Computed values

- zero-bias MIM junction of FE Hf0.5Zr0.5O2(001) (Pca2_1) with W(110) on both sides, 8 cation planes thick, ordered alloy, bcc W strained to fit the film, abrupt single-domain model, polarization counted from cubic fluorite, with 1/2 F added for each outermost cation at its top interface, polarized away from the top interface: PBEsol on r2SCAN+rVV10 geometries (remark: not checked against measurements; includes any change in the interface's reconstruction) energy change from the stoichiometric interface (relative to F2 at 0 K, uncorrected) -3.60 eV per F added
- zero-bias MIM junction of FE Hf0.5Zr0.5O2(111) (Pca2_1) with Ru(0001) on both sides, 6 cation planes thick, ordered alloy, hcp Ru strained to fit the film, abrupt single-domain model, polarization counted from cubic fluorite, with 1/2 F added for each outermost cation at its top interface, polarized toward the top interface: PBEsol on r2SCAN+rVV10 geometries (remark: not checked against measurements; includes any change in the interface's reconstruction) energy change from the stoichiometric interface (relative to F2 at 0 K, uncorrected) -3.52 eV per F added
- zero-bias MIM junction of FE Hf0.5Zr0.5O2(001) (Pca2_1) with Mo(110) on both sides, 8 cation planes thick, ordered alloy, bcc Mo strained to fit the film, abrupt single-domain model, polarization counted from cubic fluorite, with 1/2 F added for each outermost cation at its top interface, polarized toward the top interface: PBEsol with a finer k-mesh on r2SCAN+rVV10 geometries (remark: not checked against measurements; includes any change in the interface's reconstruction) energy change from the stoichiometric interface (relative to F2 at 0 K, uncorrected) -4.07 eV per F added